- alpha-tellurium dioxide, Pt at the Te position: r2SCAN with HSE06 band edges (remark: such peaks were too low in GaN) emission peak if radiative (electron capture at charge -1) 1.19 eV
- tetragonal lead titanate, Re at the Pb position: r²SCAN (remark: this charge state isn't settled) distance from the Re atom to its nearest neighbour, O (charge -1) 2.03 Å, displacement of the Re atom from the lattice site (charge -1) 1.43 Å, distance from the Re atom to its nearest neighbour, O (charge -3) 2.06 Å, displacement of the Re atom from the lattice site (charge -3) 1.51 Å
- GaN(0001), with NH2 on three in four of the top Ga atoms and NH3 on the rest, band of the wag of NH2 bonded to Ga (mixed with the torsion of NH3 bonded to Ga; torsion of NH2 bonded to Ga; the 3rd highest in wavenumber of 3 such; 2 modes per cell), 1.0 nm² cell: r2SCAN+rVV10 (remark: not checked against measurements; the slab has an unscreened polarization field) infrared intensity (per cell, field normal to the surface) 0.9 km/mol
- monoclinic hafnium oxide (#14), defect pair of La at the Hf position and Si at the Hf position, charge 0, spin 1/2, about C1 symmetry, nucleus: La with 7 O at 2.22 to 2.60 Å, part of the defect, 4.41 Å from the atom with the most spin: DD-PBE0 on HSE06 geometries (remark: a lower, rearranged state exists) net spin on the atom (in its Voronoi cell) 0.006 electrons
- perovskite BaTiO3 with 1 In for Ti and 1 interstitial H in 8 formula units, lowest arrangement found, stress-free, space group P1, pseudocubic axes a ≤ b ≤ c: GGA-PBEsol (remark: the same calculation in r2SCAN+rVV10 missed its lab check; the cell is polar, so this may be a frozen ferroelectric's response) soft-mode frequency along a 124 cm-1, soft-mode frequency along b 134 cm-1, soft-mode frequency along c 156 cm-1, soft-mode share of the ionic permittivity along a 0.36, soft-mode share of the ionic permittivity along b 0.19, soft-mode share of the ionic permittivity along c 0.24
- α-cristobalite SiO2(101) with 4.9 F per nm², ligand transfer F* + Sn(CH3)4 → CH3* + SnF(CH3)3, which hands CH3 to a top Si atom (originally bonded to 3 O and 1 F), 1.63 nm² cell: RPBE//r2SCAN+rVV10 (remark: r2SCAN+rVV10 missed its lab check on barriers) activation barrier (from the adsorbed state) 1.91 eV, transition-state energy (relative to the separated reactants) 2.28 eV, reverse barrier (from the adsorbed products) 1.76 eV, overall barrier (largest rise from any state to a later one, desorption included) 2.28 eV
- a shorted capacitor of wurtzite Al0.67Sc0.33N (0001) between Ti-ended TiN(111) electrodes, 8 cation planes thick, ordered alloy with zigzag chains of the rarer cation, rock-salt TiN strained to fit the film, abrupt single-domain model, with Hf in place of all the outermost cations at its top interface, polarized away from the top interface: PBEsol on r2SCAN+rVV10 geometries (remark: the same calculation in HSE06 missed its lab check; the electrode is strained by up to 5.6%) electron barrier (interface that the polarization points away from) 0.56 eV, electron barrier (interface that the polarization points toward) 1.54 eV, hole barrier (interface that the polarization points away from) 2.37 eV, hole barrier (interface that the polarization points toward) 1.39 eV
- a-GaZnO (Ga:Zn = 1:1), Ga atom (with a share of the trapped electrons; neighbours O at 1.85, 1.97 and 2.00 Å; nearest metal Zn at 2.40 Å; 1.68 Å from the defect) at an O vacancy (charge 0; the missing O was bonded to 2 Ga and 1 Zn; nearest metals Zn at 1.4 Å, Ga at 1.7 Å, Ga at 3.0 Å, Ga at 3.1 Å and Ga at 3.4 Å): r²SCAN (remark: a learned potential made the glass) gain of s electrons in the atom's sphere (relative to the same atom without the defect) 0.14
- an O vacancy near the interface of amorphous SiO2 on β-Ga2O3(010), 0.4 Å into the amorphous SiO2 from interface 1, at a site bonded to 2 Ga + 1 Si: HSE (remark: one site in one model; a metastable level; not converged with the cell's size; this method missed its lab check; includes rebonding) vertical level above valence band of β-Ga2O3 (charge +1 to 0) 4.62 eV, relaxation energy after the vertical transition (charge +1 to 0) 2.18 eV, mass-weighted displacement ΔQ between the charge states (+1/0) 16.4 amu^½ Å
- an N vacancy near the interface of Al2O3 on Al0.25Ga0.75N(0001), 0.9 Å into the Al0.25Ga0.75N from interface 2, the N face, (000-1), of Al0.25Ga0.75N against Al2O3, at a site bonded to 1 Al + 3 Ga, Fermi level at the VBM of Al0.25Ga0.75N, against N2 molecules: r²SCAN (remark: one site in one model; the defect moves or rebonds away from this site; includes a wider rearrangement of the stack; not converged with the cell's size; not checked against measurements) formation energy (charge +3) -0.44 eV
- gas-phase dissociation CoCp(CO)(thf)⁺ → Co(CO)(thf)⁺ + Cp, thf: tetrahydrofuran: ωB97M-V//ωB97X-D3(BJ) (remark: not checked against measurements; the double hybrid and the other functionals disagree) dissociation energy at 0 K 2.77 eV
- Hf0.5Zr0.5O2:S in the polar Pca21 orthorhombic phase, 1.56% anion-site substitution, stress-free, one quasi-random Hf16Zr16O63S cell: LDA (remark: not checked against measurements) mean optical permittivity 5.45